At the harmonic transition-state theory on r²SCAN+rVV10//rev-vdW-DF2 level, N2O* dissociation to N2* and O* on the Ir(111) surface with 1.9 preadsorbed EtCp ligands per nm² (cell cross-section 1.61 nm^2) (remark: the same calculation in rev-vdW-DF2 missed its lab check on clean surfaces' barriers; no saddle was found on the path) shows a log10 of the forward rate constant in s⁻¹ (200 °C) of 13.0, a log10 of the forward rate constant in s⁻¹ (300 °C) of 13.1, a log10 of the forward rate constant in s⁻¹ (400 °C) of 13.1, a log10 of the backward rate constant in s⁻¹ (300 °C, per site at unit coverages) of -5.7 and a log10 of the reaction probability per collision from the gas (300 °C, if the layer doesn't block it) of 0.0.

According to r²SCAN on r²SCAN+rVV10 geometries, the adsorbed product of the step O-GaMe2* + H2O → O-GaMe(OH)* + CH4 (earlier: GaMe3 binds at O-H and loses Me as CH4) on rutile SnO2(110) bearing terminal and bridging OH at 4.7 and 4.7 nm⁻² respectively (surface coverage 0.78 nm⁻²) (remark: the product may have lower forms) has a shift of the vacuum level by the adsorbate (relative to the adsorbate-free surface) of -0.16 eV.

At the rev-vdW-DF2 level, CH3N(CH2)CH2CH(CH3)O on Al/Cu-terminated θ-CuAl2(101) (remark: the surface itself rearranges) shows a net Bader charge on the adsorbate of -1.69 e, a work function change on adsorption (one adsorbate per 1.41 nm²) of -1.03 eV and a highest harmonic wavenumber of the adsorbate of 3026 cm-1.

According to r²SCAN ΔSCF, the V_O-Al_Y complex in cubic yttria in Ia-3, cubic (charge +2, on the Y site with 6 O at 2.25 to 2.33 Å, atom: Y with 5 O at 2.15 to 2.30 Å, 2.4 Å from the defect) (remark: such values missed their lab check, which had only other elements) has a core-level Y 3d binding-energy shift (relative to the same site in the perfect crystal) of 0.81 eV, a core-level Y 3d binding-energy shift (relative to the mean over Y's sites in the perfect crystal) of 0.79 eV, an initial-state part of the Y 3d shift (relative to the same site in the perfect crystal) of 0.82 eV and a final-state (screening) part of the Y 3d shift (relative to the same site in the perfect crystal) of -0.01 eV.